1. CdMoTeO6 (P-421m): PBE0 E_form -1.49 eV/atom
2. B3Ba5FO9 (Pnma, orthorhombic): MS2 E_form -2.97 eV/atom